Calculated properties

Calculations on the gas-phase reaction Ge(NEt2)2 → GeH(NEt2) + EtN=CHMe with PBE0-D3(BJ) yield a modulus of the imaginary harmonic frequency of the transition structure of 666 cm^-1, a length of the C-H bond being cleaved at the first-order saddle point of 1.689 angstrom, a length of the Ge-N bond being cleaved at the first-order saddle point of 2.099 angstrom and a transition-state Ge-H bond length (bond being formed) of 1.693 angstrom.